## clean GaAs(110), Cl atom (bonded to Zr, and to Ga of the surface; one of 2 alike) of intact adsorbed ZrCl4, coverage 0.74 per nm²
r2SCAN on r2SCAN+rVV10 geometries results
ground-state Bader charge of Cl: -0.64 e
Bader atomic charge q(Cl) in the core-hole final state, hole charge counted: 0.01 e
Bader electrons gained by the adsorbate upon core-hole creation (overestimates the charge transfer): 0.27

## Sc,F-codoped polar orthorhombic Hf$_{0.5}$Zr$_{0.5}$O$_2$ (Pca2₁) with Sc on 3.12% of cation sites and F on 1.56% of anion sites, stress-free, one quasi-random Zr16Hf15ScO63F cell, single domain, axis 1 the long one and 3 along the polarization as counted from fluorite
DFT-r2SCAN results
remark: not checked against measurements
elastic stiffness constant C$_{44}$: 90 GPa
elastic stiffness constant C$_{55}$: 88 GPa
elastic stiffness constant C$_{66}$: 127 GPa

## glassy In$_2$O$_3$, O atom (neighbours In at 2.06 Å (which has 4 O), In at 2.10 Å (5 O), In at 2.21 Å (6 O); 2.65 Å from the defect) at an O vacancy (charge +2; the missing O was bonded to 3 In; nearest metals In at 2.1 Å, In at 2.2 Å, In at 2.5 Å, In at 3.4 Å and In at 3.8 Å)
HSE06 on r2SCAN geometries results
remark: such values missed their lab check; a learned potential made the glass
¹⁷O quadrupole coupling C_Q (eQV_zz/h): 6.22 MHz
asymmetry parameter of the nuclear quadrupole interaction: 0.30

## beta-silicon nitride (space group P6$_3$/m, No. 176), Mg$_{Si}$-Mg$_{Si}$ associate, in its lowest form at each charge
DFT-HSE06 results
remark: not checked against measurements
E$_f$(strained) − E$_f$(unstrained) for q = -2 at E$_F$ = E$_{VBM}$, hydrostatic ΔV/V$_0$ = -1.5%: 367 meV
E$_f$(strained) − E$_f$(unstrained) for q = -2 at E$_F$ = E$_{VBM}$, hydrostatic ΔV/V$_0$ = +1.5%: -379 meV
ΔE$_{form}$ (-2% biaxial strain, (001) plane, q = -2, E$_F$ at VBM): 774 meV
ΔE$_{form}$ (+2% biaxial strain, (001) plane, q = -2, E$_F$ at VBM): -997 meV
formation enthalpy change of the defect in charge state -2 with uniaxial loading along [100] to -1% strain, preferred orientation, Fermi energy at the valence-band edge: 73 meV
formation enthalpy change of the defect in charge state -2 with uniaxial loading along [100] to +1% strain, preferred orientation, Fermi energy at the valence-band edge: -200 meV

## CuAl$_2$ (copper dialuminide) (space group I4/mcm, No. 140), pair of substitutional manganese (replacing copper) and interstitial hydrogen atoms, θ phase structure, 96-site supercell, 4.38 Å apart, sharing no host neighbours, H beside 2 Al
DFT-r2SCAN results
remark: the functionals find different magnetic states
μ(Mn): 2.82 μ_B
μ(H): 0.00 μ_B

## monoclinic (P21/c) Hf$_{0.5}$Zr$_{0.5}$O$_2$ with Al on 6.25% and Ti on 3.12% of cation sites and compensating vacancies on 1.56% of O sites, stress-free, one quasi-random Zr15Hf14Al2TiO63 cell
r2SCAN+rVV10 results
effective coordination of Ti atoms: 5.0
average bond length of Ti: 1.950 Å
effective coordination of O atoms: 3.3
average bond length of O: 2.103 Å

## amorphous indium gallium zinc oxide with an atomic ratio of In:Ga:Zn = 2:1:1, Ga atom (bonded to 4 O; 3.75 Å from the defect) (the higher in shift of 2 such) at an O vacancy holding one H (charge -1; as H on metal; the missing O was bonded to 2 In and 1 Ga; nearest metals In at 2.0 Å, In at 2.1 Å, Ga at 2.1 Å, Zn at 2.7 Å and Zn at 3.2 Å)
DFT-r2SCAN results
remark: not checked against measurements; a learned potential made the glass; it may ionize in a larger cell; metals trap two of the electrons, and in HSE06 such forms are almost never as stable as charge +1; without the cell's charged background, about 0.2 eV higher per unit of positive charge; with the core hole its sign may differ
initial-state Ga 1s core-level shift (CLS) from the mean Ga binding energy in the defect-free film: 0.38 eV
change in the atom's initial-state Ga 1s binding energy on introducing the defect: 0.06 eV

## 4H-silicon carbide (space group P6$_3$mc, No. 186), point defect Ni$_{i}$, 4H polytype, charge +1, 1 unpaired electron
DFT-r2SCAN results
remark: rough, as its electronic state depends on the k-points
Ni–Si distance (4th to 5th nearest Si atoms): 2.34 Å
k$_{stretch}$(Ni–Si) for the 4th–5th nearest Si: 4.0 eV/Å²
distance between Ni and its 6th closest Si neighbour: 2.36 Å
spring constant along the line from nickel to the 6th closest silicon atom: 3.9 eV/Å²

## β-gallium oxide, N$_{O}$-Ga$_{i}$ associate, charge +1, spin 1/2, on the O site with 3 Ga at a mean 1.87 Å, about Cs symmetry, nucleus: O with 3 Ga at 1.84 to 1.98 Å, 3.08 Å from the atom with the most spin, mean of 2 alike
r2SCAN on HSE06 geometries results
remark: this charge is never the stable one; in a test radical the isotropic part was over 25% off the all-electron value
isotropic ¹⁷O HFCC: -78.8 MHz
anisotropic part b of the ¹⁷O hyperfine interaction (A∥ = a$_{iso}$ + 2b): -11.6 MHz

## a-InGaZnO$_4$ cooled at a rate of 3 × 10¹² K/s, random O atom, defect-free
LAK with a full core hole on r2SCAN geometries results
remark: such values missed their lab check; a learned potential made the glass
64-site average of the O K-shell photoabsorption threshold E$_{th}$ (0.25 Mb crossing, 1 eV smearing, calibrated to the experimental ZnO peak position): 532.14 eV
min E$_{onset}$ of the O K edge (64 sites, σ$_{abs}$ = 0.25 Mb, broadening 1 eV, aligned to exp. ZnO peak): 530.91 eV
64-site maximum of the O K-shell photoabsorption threshold E$_{th}$ (0.25 Mb crossing, 1 eV smearing, calibrated to the experimental ZnO peak position): 533.47 eV
1σ(E$_{onset}$) for O K-edge absorption over 64 sites: 0.51 eV
mean O K-edge absorption threshold energy over the 8 sites coordinated to 2 Ga and 1 Zn (defined at 0.25 Mb, 1 eV broadening, energy axis calibrated on the measured ZnO peak): 532.60 eV

## Q³ α-cristobalite SiO$_2$(101) surface (4.9 SiOH nm⁻²), band of the Si-O stretch of OH bonded to Hf and Si (one mode per cell) at the reacting site after the step O-H* + HfCp(NMe2)3 → O-Hf(NMe2)3* + CpH, 1.6 nm² cell
DFT-PBEsol results
remark: not checked against measurements; the product may have lower forms
infrared intensity I$_⊥$ (per cell, field perpendicular to the surface plane): 120 km/mol

## prereaction complex for gas-phase formation of Hf(CH$_3$O)(NH$_2$)$_3$ and CH$_3$OH from Hf(CH$_3$O)$_2$(NH$_2$)$_2$ and NH$_3$ by protonolysis, singlet
PW6B95-D3(BJ)//ωB97X-D3(BJ) results
remark: not checked against measurements
enthalpy at 298 K with respect to the infinitely separated reactants: -53.2 kJ mol⁻¹